{"compound": "amorphous SiO2 surface bearing 4.1 OH groups per nm²", "system": "reaction MoF6 → MoF5* + F* at a full inhibitor layer of trimethoxy(propyl)silane (bound by Si(nPr)(OMe)3 + H* → SiC5H13O2* + CH4O; 2.8 per nm²), less one molecule per cell,, 1.45 nm² cell", "method": "r²SCAN+rVV10", "remark": "an unconfirmed saddle; one patch of a glass that a learned potential made; the slab has a lower form", "Bader partial charge on the reacting Si atom in the transition-state structure [e]": 3.35, "Bader partial charge on the reacting O atom in the transition-state structure [e]": -1.30, "Bader partial charge on the reacting Mo atom in the transition-state structure [e]": 3.18, "Bader partial charge on the reacting F atom in the transition-state structure [e]": -0.73}